Simulation summary

- gaseous CuHF, name: fluorohydridocopper: ωB97X-D3(BJ) Hirshfeld charge on the Cu atom 0.66 e, Hirshfeld charge on the H atom -0.19 e, Hirshfeld charge on the F atom -0.47 e, Hirshfeld spin population on the Cu atom 0.89, Hirshfeld spin population on the H atom 0.09, Hirshfeld spin population on the F atom 0.03
- TaHBr$_4$* + H* -> TaBr$_4$* + H$_2$* step on the Al-terminated Al$_3$Ta(110) slab: r²SCAN+rVV10//rev-vdW-DF2 (remark: this method puts whole depositions too far uphill) reaction energy (each species adsorbed separately) -0.11 eV
- gas-phase reaction SiF3(OEt) → SiF3(OH) + C2H4: CCSD(T)//PBE0-D3(BJ) (remark: not checked against measurements) activation enthalpy at 298 K (one step) 250.8 kJ/mol
- Si2N2O (space group Cmc21), vacancy of Si, net spin 0 μB at charge -2 and 1 μB at charge -3, in a metastable form at charge -2: r²SCAN + one-dimensional multiphonon theory with HSE06 coupling (remark: a lower electronic state was found; one vibration describes it poorly; the repulsion is overstated; such values missed their lab check badly, and real capture can be far faster) direct multiphonon capture cross-section at 300 K (electron capture at charge -2) 5.8e-24 cm²
- non-crystalline In-Zn oxide of metal composition In:Zn = 1:2, In atom (neighbours O at 2.10, 2.13, 2.17, 2.17, 2.48 and 2.50 Å; nearest metal Zn at 3.10 Å; 4.75 Å from the defect) at an O vacancy (charge +1; the missing O was bonded to 2 In and 1 Zn; nearest metals Zn at 1.7 Å, In at 2.1 Å, In at 2.1 Å, Zn at 2.9 Å and Zn at 3.2 Å): LAK on r²SCAN geometries (remark: a learned potential made the glass; this form is never the stable one in HSE06) net s spin on the atom (in its PAW sphere) 0.002 electrons, net p spin on the atom (in its PAW sphere) 0.002 electrons, net d spin on the atom (in its PAW sphere) 0.000 electrons
- single Ir adatom at an A-type step on Ir(111) with Si in every other edge site: r²SCAN+rVV10 (remark: this method missed its lab check on barriers; the added element's arrangement is assumed) hopping barrier along the step's foot 1.314 eV, barrier for descending the step by a hop, from its upper edge 0.199 eV, barrier for descending the step by exchange, from its upper edge 0.056 eV
- the gas-phase reaction SiPh(OMe)3 + NH3 → SiPh(NH2)(OMe)2 + MeOH: ωB97M-V//PBE0-D3(BJ) in PySCF (remark: not checked against measurements; the barrier from the reactants' complex may be much higher) activation enthalpy at 298 K (one step, from separated reactants) 118.0 kJ/mol
- removal of one fluorine atom from an isolated PdF$_2$ molecule to leave PdF: r²SCAN-D4//ωB97X-D3(BJ) (remark: not checked against measurements; a ground state's spin is unsure) bond dissociation energy at 0 K 3.50 eV